First-principles data

- TiNbMoS6, sheet: PET-MAD-S 1.6 (machine-learned potential) (remark: doubtful: the cell and its end members may not have kept one structure) energy of mixing from Ti2MoS6 and Nb2MoS6 as such sheets 0.954 meV/atom